First-principles data

At the PBEsol level, Fe2CoNi intermetallic (P4/mmm) shows a net spin moment of 1.8 μ_B/atom. At the PBEsol+SOC level, the hafnium zirconium vanadium oxide Hf2ZrVO8 (P-42m) shows a net spin moment of 0.1 μ_B/atom. At the rVV10+SOC level, manganese diboride (P6/mmm) (+2.4% [0001] uniaxial strain, lateral dimensions fixed) shows a net spin moment of 0.0 μ_B/atom. Measurements on unstrained MnB2 (P6/mmm) find a saturation moment per atom of 0.19 μB (per Mn atom, corrected for Mn3B4 impurity). At the rSCAN level, the iridium aluminum bismuth oxide IrAl2BiO8 (Cmmm) (constrained to the IrIn2BiO8 lattice) shows a net spin moment of 0.2 μ_B/atom. At the r²SCAN level, the chromium vanadium zirconium nitride CrVZrN3 (P3m1) shows a net spin moment of 0.7 μ_B/atom. According to HSE06, GdPd2P2 (I4/mmm) has a net spin moment of 1.4 μ_B/atom. According to rSCAN, SrBiFeNbO6 (R3) (-1.5% biaxial strain in the (0001) plane) has a net spin moment of 0.4 μ_B/atom. According to PBEsol, the manganese iron sulfide MnFe3S4 (P-42m) has a net spin moment of 0.1 μ_B/atom. According to SOGGA, Mn2TiS4 (Cm) has a net spin moment of 1.2 μ_B/atom. At the PBEsol level, the gold ruthenium fluoride Au3RuF7 (Imm2) shows a net spin moment of 0.2 μ_B/atom. At the r2SCAN+rVV10 level, the strontium copper oxide SrCuO2 (Cmcm) (uniaxial strain ∥ [010]: -1%) shows a net spin moment of 0.2 μ_B/atom. According to PBEsol, Zn2In3MnS8 (R-3m) has a net spin moment of 0.3 μ_B/atom.